Simulation summary

Q: What does an optimally tuned hybrid (PBE-based, with a spin-orbit correction) give for rhombohedral Sc₆MoO₁₂ (R3̄, rhombohedral)?
A: The theoretical excess of the least direct gap over the band gap, by the optimally tuned hybrid is 0.10 eV.